Calculated properties

* missing O atom near the interface of SiO2 on a relaxed Si0.25Ge0.75(001) substrate, d = 3.1 Å from interface 1 into a-SiO2, local coordination 2 × Si: DFT-r2SCAN (remark: one site in one model; not converged with the cell's size; the same calculation in HSE06 missed its lab check) effective correlation energy U (charge +1) -1.80 eV
* V_Si near the Al2O3/Si(001) interface, 4.6 Å into the Si from interface 2, the lower (001) face of Si against Al2O3, at a site bonded to 4 Si: DFT-HSE06 (remark: one site in one model; this method missed its lab check) effective correlation energy U (charge +1) 0.28 eV
* interstitial H near the interface of pseudomorphic In0.5Ga0.5P on GaAs(001), 5.3 Å into the In0.5Ga0.5P from interface 1, bonded to 1 P at charge +1, bonded to 1 Ga at charge -1: DFT-r2SCAN (remark: one site in one model; its depth differs with its charge; the same calculation in HSE06 missed its lab check) effective correlation energy U (charge 0) -0.59 eV
* near-interfacial oxygen vacancy in the Si4O5N2/Si(001) system, d = 4.7 Å from interface 1 into a-Si4O5N2, local coordination 2 × Si: TASK (remark: one site in one model; the defect moves or rebonds away from this site; its rebonding leaves an atom further out short of a bond; not converged with the cell's size; the same calculation in HSE06 missed its lab check) effective correlation energy U (charge +1) 0.89 eV
* substitutional lanthanum (La_Hf) near the interface in an amorphous HfO2-on-InGaZn4O7 stack, both layers amorphous, d = 0.8 Å from interface 1 into a-HfO2, local coordination 5 × O: TASK (remark: one site in one model; involves a charge at which the stack's own anions bond to each other; the same calculation in HSE06 missed its lab check) effective correlation energy U (charge 0) -0.84 eV
* an interstitial O2 molecule in amorphous In-Ga oxide (In:Ga = 1:5), mean over sites beside voids: DFT-r2SCAN (remark: a learned potential made the glass; not checked against measurements, and a related check on crystals missed) effective correlation energy U 0.31 eV
* H interstitial near the interface between Al2O3 and In-terminated InP(001), 4.4 Å into the amorphous Al2O3 from interface 1, the upper cation-terminated (001) face of InP against Al2O3, bonded to 1 O at charge +1, bonded to 2 Al at charge -1: TASK (remark: one site in one model; its depth differs with its charge; the same calculation in HSE06 missed its lab check) effective correlation energy U (charge 0) -3.86 eV
* substitutional niobium (Nb_Hf) near the interface in an amorphous HfO2-on-SiO2 stack, both layers amorphous, d = 0.2 Å from interface 2 into a-HfO2, local coordination 7 × O: HISS (remark: one site in one model; includes a wider rearrangement of the stack; not converged with the cell's size; the same calculation in HSE06 missed its lab check) effective correlation energy U (charge -2) -0.51 eV, effective correlation energy U (charge -3) 1.53 eV
* extra hydrogen atom in an interstitial position near the boundary between SiO2 (amorphous) and MoS2 (monolayer), depth 0.4 Å in 1L-MoS2 (from interface 2), 1 O neighbours at q = +1, 1 S neighbours at q = -1: TASK (remark: one site in one model; the same calculation in HSE06 missed its lab check) effective correlation energy U (charge 0) -0.10 eV
* interstitial oxygen near the 4H-SiC(1-100)/SiO2 interface, 0.1 Å into amorphous SiO2 from interface 2, bonded to 1 C + 2 Si at charge +2 and to 2 Si at charge -2: TASK (remark: one site in one model; the same calculation in HSE06 missed its lab check) effective correlation energy U (charge +1) 0.86 eV
* an O vacancy near the interface of amorphous La2O3 on amorphous HfO2, 1.3 Å into the amorphous HfO2 from interface 1, at a site bonded to 3 Hf + 1 La: DFT-r2SCAN (remark: one site in one model; not converged with the cell's size; the same calculation in HSE06 missed its lab check) effective correlation energy U (charge -1) 0.06 eV
* vacant Ge site near the interface between a SiO2 layer and the underlying Si0.75Ge0.25(001) held at the in-plane lattice constant of Si, 4.7 Å deep in Si0.75Ge0.25 from interface 2, site coordinated by 1 Ge and 3 Si: DFT-r2SCAN (remark: one site in one model; the defect moves or rebonds away from this site; not converged with the cell's size; the same calculation in HSE06 missed its lab check) effective correlation energy U (charge -2) 0.69 eV
* interstitial O near the interface of amorphous HfO2 on amorphous InGaZnO4, 0.7 Å into the amorphous InGaZnO4 from interface 2, bonded to 1 Hf + 1 In + 1 O at charge +1, bonded to 2 Hf + 1 In at charge -2: HISS (remark: one site in one model; the defect moves or rebonds away from this site; the same calculation in HSE06 missed its lab check) effective correlation energy U (charge -1) -1.02 eV
* oxygen vacancy (V_O) close to the interface between amorphous HfO2 and amorphous Al2O3, d = 1.9 Å from interface 1 into a-Al2O3, local coordination 3 × Al: DFT-HSE06 (remark: one site in one model; not converged with the cell's size; a lower structure may be missing; this method missed its lab check) effective correlation energy U (charge +1) -0.86 eV
* a P vacancy near the interface of HfO2 on In-terminated InP(001), 8.0 Å into the InP from interface 1, the upper cation-terminated (001) face of InP against HfO2, at a site bonded to 4 In: HISS (remark: one site in one model; not converged with the cell's size; the same calculation in HSE06 missed its lab check) effective correlation energy U (charge +2) -0.36 eV, effective correlation energy U (charge +1) 1.17 eV, effective correlation energy U (charge 0) -0.22 eV
* oxygen vacancy (V_O) close to the interface between amorphous La2O3 and amorphous SiO2, d = 4.9 Å from interface 1 into a-La2O3, local coordination 4 × La: TASK (remark: one site in one model; includes a wider rearrangement of the stack; not converged with the cell's size; a lower structure may be missing; the same calculation in HSE06 missed its lab check) effective correlation energy U (charge +1) 0.12 eV
* As-vacancy defect near the interface of pseudomorphically strained Al0.25Ga0.75As on GaAs(001), 5.0 Å deep in Al0.25Ga0.75As from interface 1, site coordinated by 1 Al and 3 Ga: HISS (remark: one site in one model; includes a wider rearrangement of the stack; not converged with the cell's size; the same calculation in HSE06 missed its lab check) effective correlation energy U (charge -1) 0.46 eV
* V_In near the interface of Al2O3 with cation-terminated In0.5Ga0.5As(001), 9.3 Å into the In0.5Ga0.5As from interface 2, the lower cation-terminated (001) face of In0.5Ga0.5As against Al2O3, at a site bonded to 4 As: TASK (remark: one site in one model; the defect moves or rebonds away from this site; the same calculation in HSE06 missed its lab check) effective correlation energy U (charge +2) -0.58 eV
* interstitial O near the interface of amorphous ZrO2 on amorphous Al2O3, 2.7 Å into the amorphous Al2O3 from interface 1, bonded to 1 Al + 1 O at charge +2, bonded to 2 Al + 1 Zr at charge -2: HISS (remark: one site in one model; not converged with the cell's size; its depth differs with its charge; the same calculation in HSE06 missed its lab check) effective correlation energy U (charge 0) 0.67 eV, effective correlation energy U (charge -1) -0.06 eV
* N vacancy near the SiO2/polar-Al0.25Ga0.75N interfaces, 3.2 Å into the Al0.25Ga0.75N from interface 2 (N-face (000-1) Al0.25Ga0.75N against SiO2), site bonded to 2 Al + 2 Ga: DFT-r2SCAN (remark: one site in one model; includes a wider rearrangement of the stack; not converged with the cell's size; the same calculation in HSE06 missed its lab check) effective correlation energy U (charge +2) 0.17 eV, effective correlation energy U (charge +1) 2.14 eV, effective correlation energy U (charge 0) -0.03 eV, effective correlation energy U (charge -1) 0.72 eV
* O_i near the SiO2/GaN interfaces (polar faces of GaN), 6.2 Å into the amorphous SiO2 from interface 1, the Ga face, (0001), of GaN against SiO2, bonded to 1 O + 1 Si at charge +1, bonded to 1 Ga + 1 Si at charge -2: HISS (remark: one site in one model; its depth differs with its charge; the same calculation in HSE06 missed its lab check) effective correlation energy U (charge 0) 1.39 eV, effective correlation energy U (charge -1) 1.32 eV
* Ge on Si's site near the interface of HfO2/SiO2 on Si(001), 1.2 Å into the amorphous SiO2 from interface 2, the first interface of SiO2 with HfO2, at a site bonded to 4 O: DFT-HSE06 (remark: one site in one model; includes a wider rearrangement of the stack; this method missed its lab check) effective correlation energy U (charge -1) -1.47 eV
* Al-vacancy defect near the interface of pseudomorphically strained Al0.5Ga0.5N on GaN(0001), in Al0.5Ga0.5N, 1.0 Å from interface 2 (GaN (000-1), N face, against Al0.5Ga0.5N), 4 N neighbours: DFT-HSE06 (remark: one site in one model; the defect moves or rebonds away from this site; not converged with the cell's size; a broken-symmetry spin state; this method missed its lab check) effective correlation energy U (charge +2) -0.31 eV
* nitrogen vacancy (V_N) close to the interface between amorphous Al2O3 and amorphous Si3N4, d = 3.1 Å from interface 2 into a-Si3N4, local coordination 3 × Si: TASK (remark: one site in one model; not converged with the cell's size; the same calculation in HSE06 missed its lab check) effective correlation energy U (charge 0) -0.82 eV